[DD-r2SCAN] monoclinic hafnia [No. 14], Coᵢ, spin state with total moment 0 μB for defect charge -1 and 1 μB for defect charge -2 (remark: one charge is never the lowest (negative U); the host also self-traps holes; such values missed their lab check): vertical emission energy for radiative capture of a hole by the defect in charge state -2 = 3.98 eV
[HISS] wurtzite gallium nitride, Sr_Ga, spin state with total moment 2 μB for defect charge +1 and 1 μB for defect charge 0 (remark: such values missed their lab check): vertical luminescence energy for conduction-band electron capture, initial defect charge +1 = 2.66 eV, vertical hole photoionization energy of the defect in charge state +1 = 1.39 eV
[DD-r2SCAN] α-quartz silica, nearest-neighbor Hᵢ–C_O pair, spin state with total moment 1 μB for defect charge 0 and 0 μB for defect charge -1 (remark: such values missed their lab check): vertical luminescence energy for conduction-band electron capture, initial defect charge 0 = 2.31 eV, Franck-Condon photoionization energy for electron release from charge -1 = 4.73 eV, vertical emission energy for radiative capture of a hole by the defect in charge state -1 = 5.85 eV, vertical hole photoionization energy of the defect in charge state 0 = 8.27 eV
[DD-r2SCAN] β-silicon nitride, Nb_Si, spin state with total moment 2 μB for defect charge -1 and 1 μB for defect charge -2 (remark: such values missed their lab check): vertical luminescence energy for conduction-band electron capture, initial defect charge -1 = 0.16 eV, Franck-Condon photoionization energy for electron release from charge -2 = 2.35 eV, vertical emission energy for radiative capture of a hole by the defect in charge state -2 = 4.60 eV, vertical hole photoionization energy of the defect in charge state -1 = 6.79 eV
[DD-r2SCAN] diamond cubic Si [Fd-3m], As on Si's site next to interstitial C, net spin 1 μB at charge 0 and 0 μB at charge -1 (remark: it has rearranged away from the named sites; such values missed their lab check): vertical luminescence energy for conduction-band electron capture, initial defect charge 0 = 0.24 eV, Franck-Condon photoionization energy for electron release from charge -1 = 0.42 eV, vertical emission energy for radiative capture of a hole by the defect in charge state -1 = 0.73 eV, vertical hole photoionization energy of the defect in charge state 0 = 0.91 eV